DFT results

crystal  space group  case  method  remark  isotropic hyperfine parameter a(⁶⁹Ga) [MHz]  dipolar hyperfine coupling T(⁶⁹Ga) (A∥ = A_iso + 2T) [MHz]
gallium nitride (GaN)  -  Na_Ga defect, charge +1, spin 3/2, about C3v symmetry, nucleus: Ga with 4 N at 1.93 to 1.94 Å, 1.94 Å from the atom with the most spin, mean of 6 alike  HSE  the isotropic part lacks core polarization  -33.5  0.40
β-gallium oxide  C2/m  N_O-N_O pair, charge +1, spin 1/2, on the O site with 3 Ga at a mean 1.87 Å and the O site with 3 Ga at a mean 1.87 Å, about C2h symmetry, nucleus: Ga with 3 O at 1.82 to 1.87 Å and 1 N at 1.97 Å, 1.97 Å from the atom with the most spin, mean of 4 alike  HSE  this charge is never the stable one; the isotropic part lacks core polarization  -9.10  5.97
IGZO (InGaZnO4)  P2/m  N_O-V_In pair, Ga and Zn ordered in rows, charge 0, spin 1, on the In site with 6 O at a mean 2.19 Å and the O site with 1 Ga and 3 In at a mean 2.15 Å, about C1 symmetry, nucleus: Ga with 5 O at 1.86 to 2.09 Å, 4.49 Å from the atom with the most spin  PBEsol on HSE06 geometries  the isotropic part lacks core polarization  -0.24  0.16